Calculated properties

HSE06//r²SCAN+rVV10 gives initially bare rutile GeO2(110), after adsorbing 2.8 HBr per nm² (1.07 nm² cell) (remark: sensitive to the slab's thickness) a highest occupied level of the slab's upper half (relative to vacuum) of -8.35 eV and a lowest unoccupied level of the slab's upper half (relative to vacuum) of -4.60 eV.

r²SCAN+rVV10 gives Cl-passivated Ge(111) slab, one Cl per top Ge atom, with 6.4 Cl per square nanometre adsorbed on it (lateral cell area of 1.25 nm²) (remark: a rebuilt layer, which a real surface needn't reach; this method missed its lab check on level shifts) a highest occupied level of the slab's upper half (relative to vacuum) of -6.40 eV and a lowest unoccupied level of the slab's upper half (relative to vacuum) of -5.52 eV.